ZrB2 in P6/mmm, Au migration by the vacancy mechanism, on Zr's site, paired with a vacancy of Zr
functional: optB86b-vdW on r²SCAN geometries
remark: the same calculation in r2SCAN missed its lab check; may not be converged with the cell's size
activation energy for diffusion with a frozen-in vacancy concentration: 4.18 eV

Cu2 supported on Si(100)-2×1 saturated with NH2 and H (one of each per dimer, all NH2 on the same side of the row), adsorbed without reacting with the surface
functional: PBEsol
remark: the same calculation in r2SCAN+rVV10 missed its lab check; may include a change of the surface itself; an atom lies within the surface; rests on an intact structure that is metastable against reacting with the surface; the heaped form may be barely stable, or a saddle
flat-lying to heaped or upright conversion energy: 0.44 eV

ordered Hf0.5Zr0.5O2 in Pc, vacancy-W pair (V_O–W_Hf), polar orthorhombic phase, Hf and Zr in alternate (001) planes, charge 0, spin 1, on the O site with 2 Hf and 2 Zr at a mean 2.19 Å, about C1 symmetry
functional: HSE06
sum of Hf atomic spin populations: 0.00 electrons
sum of O atomic spin populations: 0.36 electrons
sum of W atomic spin populations: 1.64 electrons
sum of Zr atomic spin populations: 0.00 electrons

Ti5Si3 in P63/mcm, V_Ti–Br complex, most stable of the nonequivalent Ti vacancy sites, Br with 5 Ti and 3 Si neighbors, including vacancy formation, Br and Ti chemical potentials set by Br2 gas and pure Ti
functional: RPBE on rescaled r²SCAN geometries
remark: not checked against measurements
E_sol (no ZPE): 2.58 eV
E_sol incl. r2SCAN ZPE: 2.61 eV

W2N in I41/amd, free-standing (101) slab, 0.38 nm thick,, 6-atomic-layer slab, W-terminated on both sides, each cut 0.94 Å above the next N/W layer
functional: r²SCAN
DOS at E_F: 0.899 states/(eV atom)

[Cd(C2O4)(OH)(H2O)2]− in water, distorted trigonal bipyramidal, singlet, ligand bound by 2 carboxyl O; ligand, in any protonation state: oxalate
functional: ωB97M-V/SMD//B3LYP-D4 with no outer waters
lowest Wiberg bond index (WBI) among the Cd–carboxyl O bonds: 0.11
largest Wiberg index of the Cd–O bonds to carboxyl donor atoms: 0.13
Wiberg index for the cadmium–hydroxide bond: 0.27
Wiberg index of the cadmium–water bond: 0.08

beta-Si3N4, Ge-C pair (Ge_Si–C_Si), charge -1, spin 1/2, about C1 symmetry, nucleus: Si with 4 N at 1.73 to 1.77 Å, 2.99 Å from the atom with the most spin
functional: PBEsol on HSE06 geometries
remark: the isotropic part lacks core polarization
²⁹Si a_iso: -84.6 MHz
b(²⁹Si) (A∥ = a + 2b): -4.12 MHz

bare (100)-oriented copper surface, O atom (bonded to H and C) of intact adsorbed acetic acid, adsorbate coverage of 0.99 per nm²
functional: PBEsol ΔSCF on r²SCAN+rVV10 geometries
remark: not checked against measurements
O 1s BE shift (adsorbate-free surface WF added, ref. O bound to H and C in AcOH gas): -1.89 eV

the reaction CH2CH(CH2)O* → CH2CHCH2* + O* on Pt(111)
functional: rev-vdW-DF2
remark: this method missed its lab check
forward activation barrier from the adsorbed reactant: 1.12 eV

Nb in Im-3m, vacancy-mediated Ca diffusion, Nb-site substitutional–vacancy pair, vacancy also on the Nb site
functional: PBEsol on r²SCAN geometries
remark: the same calculation in r2SCAN missed its lab check on differences between solutes
intrinsic diffusion activation energy (equilibrium vacancies): 2.81 eV
activation energy for diffusion with a frozen-in vacancy concentration: -0.05 eV

Ni(CO) adsorbed on Ni-terminated δ-Ni2Si(100) (axes b < a < c) precovered with 5.7 CO per nm², slab area 1.05 × 10⁻¹⁴ cm² per cell
functional: rev-vdW-DF2
remark: this method missed its lab check on clean surfaces
formation energy (reference phases: Ni(s), CH4(g), H2O(g), H2(g)): 1.05 eV
adsorption energy difference from the bare surface (positive if weaker): 0.11 eV

a-In–Ga–Zn–O with cation ratio In:Ga:Zn = 2:1:3, O atom (bonded to 3 In and 1 Zn; 3.27 Å from the defect) at interstitial H (charge -1; as a hydroxyl; nearest metals Zn at 2.6 Å, Zn at 2.6 Å, In at 2.6 Å, In at 2.8 Å and In at 2.8 Å)
functional: LAK on r²SCAN geometries
remark: such values missed their lab check; a learned potential made the glass; it may ionize in a larger cell; metals trap two of the electrons, and in HSE06 such forms are almost never as stable as charge +1; includes a lasting rearrangement of the glass
¹⁷O QCC (C_Q): 2.93 MHz